Calculated properties

C12H11ClO (Cc) / r2SCAN+rVV10 / shortest C–H bond length: 1.08 Å / shortest C–O bond length: 1.23 Å / dNN(C–C): 1.37 Å / shortest C–Cl bond length: 1.74 Å